DFT results

- Y3RuAu2 (P4/mmm, No. 123): r2SCAN ħω_p (intraband, unscreened) 4.95 eV, smallest principal Drude plasma energy ħω_p 4.87 eV, first (lowest) plasmon energy 11.54 eV, plasmonic FOM (−Re ε/Im ε) at 633 nm 0.15, solar absorptance at zero transmittance 41 %, visible transmittance T_vis at a film thickness of 10 nm 35 %
- NiCl2·2H2O (C2/m, No. 12): r²SCAN+U+rVV10 theoretical smallest direct band-gap energy E_g,dir 3.65 eV
- Ce2BiON (I-4m2): r2SCAN total magnetic moment per atom 0.00 μ_B/atom
- C18H20CuN4O6 (P-1, No. 2): r²SCAN+rVV10 effective density of states for holes at T = 300 K 3.2e+20 per cm³, ΔE to next VB (same spin) 0.53 eV, magnitude of the VBM offset between spin channels 0.56 eV